Calculated properties

compound  symmetry  system  functional  remark  result
Ta2O5  No. 65  (100) biaxial strain, ε = -2%  PBEsol  -  hole mass (harmonic mean over directions) 2.054 m_e
Ga3AsSb2  No. 44  -  r2SCAN+rVV10  doubtful: the gap is so narrow that the bands may be crossed or inverted  calculated smallest direct gap 0.038 eV
AgAl  No. 166  [0001] axis strained by +2.4%, remaining dimensions unchanged  PW91  -  density of states within about 0.2 eV of the Fermi level 0.338 states/eV per atom; mean Fermi velocity 10.27 10⁵ m/s
Zr2WVSe8  -  2D slab  HSE06  -  calculated band gap 0.0 eV